Simulation summary

r2SCAN predicts that a neutral cerium vacancy in Ni4MgCe in No. 216 (cerium chemical potential at its upper limit) (remark: ends as Mg on Ce's site beside a vacancy of Mg) has a formation energy of 2.2 eV.
r2SCAN predicts that a neutral boron vacancy in ScB4 in No. 127 (Wyckoff 4e, x = 0, y = 0, z = 0.2, boron-rich growth conditions) has a formation energy of 1.3 eV.